Computed values

At the PW91 level, a gold substitutional on magnesium (12-fold site) in InMg2 in P-62m, hexagonal (16.7% Au) shows a density of states within about 0.4 eV of the Fermi level of 0.382 states/eV per atom. According to PBE, a neutral native aluminum interstitial in AlLiO2 in P4_12_12, tetragonal (32-atom cell, from the pure elements) (remark: doubtful: it includes the strain energy of another functional's geometry) has a defect formation energy of 5.77 eV. At the PBE level, a (110) slab of HgNi2Si (about 8 Å thick (on the ordered crystal's own axes), with Zn for the outermost Hg) (remark: doubtful) shows a density of states within about 0.2 eV of the Fermi level of 0.424 states/eV per atom. At the r²SCAN level, Au3PdSr2Ge4 in C222, orthorhombic shows a density of 9.185 g/cm³, a mean distance to the nearest neighbour of 2.740 Å, a lattice constant a of 6.402 Å, a lattice constant b of 10.27 Å, a lattice constant c of 6.395 Å and a mean distance from Pd to its 4 nearest neighbours of 2.552 Å. According to RPBE, a sheet of WSSe in P-3m1 (1 layer) (remark: doubtful) has an electron affinity of 3.12 eV. At the PET-OMat-S (machine-learned potential) level, a manganese substitutional on nickel in Ni2Co3Si10 in P-1, triclinic (1 in 4) shows a substitution energy of 1.09 eV. At the PBEsol level, corundum-type In2O3 in R-3c, rhombohedral shows an energy of formation of -1.66 eV per atom. As measured, it has a formation enthalpy of -925.92 kJ/mol (α, 298 K). At the HSE06 level, a (110) slab of PtCs2Br6 (about 8 Å thick) shows a theoretical band gap of 2.76 eV. At the PBEsol level, InAlO3 in R3c shows a shear modulus (Hill average) of 101.3 GPa, a Young's modulus (Hill average) of 256.1 GPa, an elastic constant C11 of 374.9 GPa, an elastic constant C12 of 155.4 GPa, an elastic constant C13 of 92.21 GPa and an elastic constant C33 of 252.1 GPa. According to PBE, a nickel substitutional on cobalt in ε-CoSi (1 in 16) has a lattice constant a of 4.433 Å, a mean distance from the doped site to its 13 nearest neighbours of 2.545 Å and a change in volume per atom of 0.221 %. At the PBE level, Zn3Hg2MgO6(1 0 0) surface in C2, monoclinic (15.2 Å film) shows an ionization potential of 5.82 eV. According to r²SCAN, mu-Fe7Ta6 (remark: doubtful) has a volume of 14.3 Å³ per atom.